Compound, Space group, Case, Theory, Remark, Result
wurtzite GaN with 16.7% Ca and 16.7% Zr on the cation sublattice, -, "(0001) film, biaxial strain ε = 0%, one quasi-random cation arrangement in a Ga32Ca8Zr8N48 cell", r2SCAN+rVV10, -, effective coordination number of gallium 3.9; average bond length of Ga 1.963 Å; effective coordination number of calcium 4.0; average bond length of Ca 2.289 Å; effective coordination number of zirconium 4.0; average bond length of Zr 2.069 Å
heterobilayer with PtSe2 on top of polar CuBiP2Se6, -, "√3×√3-on-1×1 heterostructure, rotation angle θ = 30°, misfit strain in the polar layer, which is polarized away from the PtSe2 on its Cu-free side", rev-vdW-DF2, not checked against measurements, CBM of PtSe2 relative to the CBM of the polar layer 0.113 eV; energy of the PtSe2 conduction band bottom minus the vacuum energy under the polar layer -4.175 eV
wurtzite InN, P63mc, "La on In's site, neutral", HSE06 (partly with r2SCAN force constants) + T-matrix, not checked against measurements, "lowest resonant phonon-scattering frequency, sharp or broad, from the scattering phase shifts 2.3 THz"
wurtzite AlN, P63mc, "Be on Al's site next to a vacancy of N, charge +1, spin 1/2, about Cs symmetry, nucleus: Al with 4 N at 1.88 to 1.91 Å, 3.11 Å from the atom with the most spin", DD-PBE0 on HSE06 geometries, -, ²⁷Al quadrupolar coupling constant -2.72 MHz; Voronoi spin population of the atom 0.005 electrons